First-principles data

δ′-Ti2N [I41/amd], (100) surface, 8.2 Å film by r2SCAN meta-GGA => vacuum work function 3.23 eV
Fe₂RhCo(110) surface [No. 225], slab thickness = 6.1 Å by DFT (PBEsol) => vacuum work function 4.93 eV
WMo3S6Se2 [P3m1], neutral Mo vacancy (site 1 of 3), 36-atom cell, from the pure elements by PBE+D3(BJ) => ΔEf 6.83 eV
Ga₄TeSeS₂ [No. 8], nanosheet, 2-layer by HSE06@PBE (remark: doubtful) => ionization energy 6.00 eV
SrAgSF(100) surface [No. 129], slab thickness = 4.0 Å by DFT (PBEsol) => surface energy σ 0.66 J/m²
MnFePtNi(110) surface [No. 99], slab thickness = 9.5 Å by r2SCAN meta-GGA => vacuum work function 4.65 eV
Sn₃S₂Se₄ [No. 8] by HSE06@PBE => computed electronic band gap 1.21 eV
VMoN₂(112̄0) surface [No. 187], slab thickness = 6.9 Å by r2SCAN meta-GGA => near-Fermi-level density of states (DOS, window half-width ≈ 0.2 eV) 0.543 states/eV per atom
ZnCd4Se5 [Cm] by DFT (PBE) => unit-cell parameter a 7.470 Å, lattice parameter b 4.321 Å, lattice parameter c 17.86 Å, ρ 5.293 g/cc, average nearest-neighbor distance 2.622 Å, average nearest-neighbor distance around Zn (CN = 4) 2.561 Å
PtCuSn₂, slab model of the (101̄0) surface, thickness ~11 Å, Pb replacing the outermost Sn atoms by DFT-LDA => computed electronic band gap 0.00 eV
WMo₃Se₄S₂Te₂ [No. 6] by PBE+D3(BJ) => ρ 7.490 g/cc, average nearest-neighbor distance 2.497 Å, unit-cell parameter a 5.689 Å, lattice parameter b 3.299 Å, lattice parameter c 13.08 Å, β (conventional cell) 90.64 °
Ba₂ScTaO₆ [No. 38], neutral Cu interstitial defect (Cuᵢ), calculated in a cell of 30 atoms by DFT (PBE) => maximum change in position of a host atom 0.520 Å